Calculated properties

compound & symmetry & method & E_form [eV per atom] \\
\hline
monoclinic KPbPu2Br8 & P2/m, monoclinic & r2SCAN+rVV10 & -1.7 \\